Simulation summary

1. atomic Br adsorbed on Al-terminated Al3Ti(110): RPBE//rev-vdW-DF2 (remark: the same calculation in rev-vdW-DF2 missed its lab check on binding energies) harmonic free energy of adsorption at 10 Pa (200 °C) -1.86 eV, harmonic free energy of adsorption at 10 Pa (300 °C) -1.66 eV, harmonic free energy of adsorption at 10 Pa (400 °C) -1.46 eV
2. SiH2Cl2* on Si-terminated NiSi2(111): r2SCAN+rVV10//rev-vdW-DF2 (remark: the same calculation in rev-vdW-DF2 missed its lab check on binding energies) harmonic free energy of adsorption at 10 Pa (200 °C) 0.79 eV, harmonic free energy of adsorption at 10 Pa (300 °C) 1.02 eV, harmonic free energy of adsorption at 10 Pa (400 °C) 1.24 eV
3. Al(CH3)I2* on Al-terminated Al3Ta(110): optB88-vdW//rev-vdW-DF2 (remark: the same calculation in rev-vdW-DF2 missed its lab check on binding energies) harmonic free energy of adsorption at 10 Pa (200 °C) -0.78 eV, harmonic free energy of adsorption at 10 Pa (300 °C) -0.50 eV, harmonic free energy of adsorption at 10 Pa (400 °C) -0.22 eV
4. CH3NCH2 adsorbed on the Ir(111) surface: optB88-vdW//rev-vdW-DF2 (remark: the same calculation in rev-vdW-DF2 missed its lab check on binding energies) harmonic free energy of adsorption at 10 Pa (200 °C) -0.48 eV, harmonic free energy of adsorption at 10 Pa (300 °C) -0.20 eV, harmonic free energy of adsorption at 10 Pa (400 °C) 0.08 eV
5. CH3CCH adsorbed on Si-terminated NbSi2(10-12): RPBE//rev-vdW-DF2 (remark: the same calculation in rev-vdW-DF2 missed its lab check on binding energies) harmonic free energy of adsorption at 10 Pa (200 °C) -0.42 eV, harmonic free energy of adsorption at 10 Pa (300 °C) -0.14 eV, harmonic free energy of adsorption at 10 Pa (400 °C) 0.13 eV
6. CH3Br* on Si-terminated Mo3Si(110): rev-vdW-DF2 (remark: this method missed its lab check on binding energies) harmonic free energy of adsorption at 10 Pa (200 °C) 0.52 eV, harmonic free energy of adsorption at 10 Pa (300 °C) 0.74 eV, harmonic free energy of adsorption at 10 Pa (400 °C) 0.96 eV
7. Ru(tmm)(CO)3 adsorbed on Ru/Si-terminated CsCl-type RuSi(110), tmm: trimethylenemethane: optB88-vdW//rev-vdW-DF2 (remark: the same calculation in rev-vdW-DF2 missed its lab check on binding energies) harmonic free energy of adsorption at 10 Pa (200 °C) 0.70 eV, harmonic free energy of adsorption at 10 Pa (300 °C) 0.96 eV, harmonic free energy of adsorption at 10 Pa (400 °C) 1.20 eV
8. TiBr3(ads) on TiN(100) with N/Ti termination: RPBE//rev-vdW-DF2 (remark: the same calculation in rev-vdW-DF2 missed its lab check on binding energies) harmonic free energy of adsorption at 10 Pa (200 °C) -0.38 eV, harmonic free energy of adsorption at 10 Pa (300 °C) -0.10 eV, harmonic free energy of adsorption at 10 Pa (400 °C) 0.18 eV
9. Al(hfac)(CH3)2 adsorbed on Rh(211), hfac: hexafluoroacetylacetonate: r2SCAN+rVV10//rev-vdW-DF2 (remark: the same calculation in rev-vdW-DF2 missed its lab check on binding energies; some starts fell apart, so it may be short-lived; the slab's lower magnetic state isn't used) harmonic free energy of adsorption at 10 Pa (200 °C) -1.97 eV, harmonic free energy of adsorption at 10 Pa (300 °C) -1.65 eV, harmonic free energy of adsorption at 10 Pa (400 °C) -1.33 eV
10. CH3F adsorbed on the Si-terminated (10-11) surface of hexagonal MoSi2: optB88-vdW//rev-vdW-DF2 (remark: the same calculation in rev-vdW-DF2 missed its lab check on binding energies) harmonic free energy of adsorption at 10 Pa (200 °C) 0.69 eV, harmonic free energy of adsorption at 10 Pa (300 °C) 0.88 eV, harmonic free energy of adsorption at 10 Pa (400 °C) 1.06 eV
11. TiCpCl3 adsorbed on Si-terminated C49-TiSi2(021) (axes a < c < b): rev-vdW-DF2 (remark: this method missed its lab check on binding energies) harmonic free energy of adsorption at 10 Pa (200 °C) 0.83 eV, harmonic free energy of adsorption at 10 Pa (300 °C) 1.09 eV, harmonic free energy of adsorption at 10 Pa (400 °C) 1.35 eV
12. SiI3CH3 adsorbed on the Si-terminated TiSi(210) surface (b < c < a): rev-vdW-DF2 (remark: this method missed its lab check on binding energies; an adsorbate has partly split; some starts fell apart, so it may be short-lived) harmonic free energy of adsorption at 10 Pa (200 °C) -0.64 eV, harmonic free energy of adsorption at 10 Pa (300 °C) -0.38 eV, harmonic free energy of adsorption at 10 Pa (400 °C) -0.11 eV
13. SiI3CH2CHCH2(ads) on CoSi(100) with Co/Si termination: r2SCAN+rVV10//rev-vdW-DF2 (remark: the same calculation in rev-vdW-DF2 missed its lab check on binding energies; the slab's lower magnetic state isn't used) harmonic free energy of adsorption at 10 Pa (200 °C) -1.07 eV, harmonic free energy of adsorption at 10 Pa (300 °C) -0.75 eV, harmonic free energy of adsorption at 10 Pa (400 °C) -0.43 eV
14. SiF3N(CH3)2 adsorbed on the Si-terminated HfSi(210) surface (b < c < a): optB88-vdW//rev-vdW-DF2 (remark: the same calculation in rev-vdW-DF2 missed its lab check on binding energies) harmonic free energy of adsorption at 10 Pa (200 °C) 0.39 eV, harmonic free energy of adsorption at 10 Pa (300 °C) 0.67 eV, harmonic free energy of adsorption at 10 Pa (400 °C) 0.95 eV
15. MoOBr3 adsorbed on the Mo(321) surface: r2SCAN+rVV10//rev-vdW-DF2 (remark: the same calculation in rev-vdW-DF2 missed its lab check on binding energies; some starts fell apart, so it may be short-lived) harmonic free energy of adsorption at 10 Pa (200 °C) -5.85 eV, harmonic free energy of adsorption at 10 Pa (300 °C) -5.55 eV, harmonic free energy of adsorption at 10 Pa (400 °C) -5.24 eV
16. Ru(C6H6)(chd) adsorbed on Ru(10-15), chd: 1,3-cyclohexadiene: rev-vdW-DF2 (remark: this method missed its lab check on binding energies; some starts fell apart, so it may be short-lived) harmonic free energy of adsorption at 10 Pa (200 °C) -2.78 eV, harmonic free energy of adsorption at 10 Pa (300 °C) -2.48 eV, harmonic free energy of adsorption at 10 Pa (400 °C) -2.18 eV